{"compound": "Cu10InSn intermetallic", "space_group": "C2/m", "method": "DFT-r2SCAN", "ΔE_f [eV/atom]": 0.03}
{"compound": "HgPbO3", "space_group": "R3c", "method": "AM05", "ΔE_f [eV/atom]": -0.57}
{"compound": "Ac4N2O2BrCl", "space_group": "C222", "method": "DFT-r2SCAN", "ΔE_f [eV/atom]": -2.56}
{"compound": "MgCu2SiSeTe3", "space_group": "Cm", "method": "MACE-MPA-0 (machine-learned potential)", "ΔE_f [eV/atom]": -0.35}
{"compound": "WCu5 intermetallic", "space_group": "Cmmm", "method": "DFT-PBEsol", "ΔE_f [eV/atom]": 0.32}
{"compound": "Sc2N", "space_group": "P-3m1", "method": "DFT-r2SCAN", "ΔE_f [eV/atom]": -1.41}
{"compound": "Tl2ZrCl4Br2", "space_group": "C2/m", "method": "PET-OMAD-S (machine-learned potential)", "ΔE_f [eV/atom]": -1.45}
{"compound": "strontium zinc phosphide (SrZnP)", "space_group": "C2/m", "method": "DFT-r2SCAN", "ΔE_f [eV/atom]": -0.89}